DFT results

Crystal	Symmetry	Theory	Result
Sc2Ti2O7	Fd-3m	r²SCAN	volume 11 Å³/atom
zb-AlGaN2 layer (thickness d = 7 µm, doping N = 2 × 10¹⁵ cm⁻³)	-	Quantum ESPRESSO (PBE)	breakdown voltage 1410 V; log10 of the tunnelling current at breakdown -8.29 A/cm²; field at which electrons ionise 10⁴ times per cm 3.22 MV/cm; holes' ionisation threshold 3.75 eV
SnSe containing 10^20.4 Tl atoms/cm³, grown at 200 °C and anion richness 1 (0 = anion-poor, 1 = anion-rich)	-	our DFT code (r2SCAN)	log10 of the holes per cm³ 20.40; log10 of the solubility per cm³ 20.13
Te5O12F6	P-3	HSE06+D3	volume 12 Å³/atom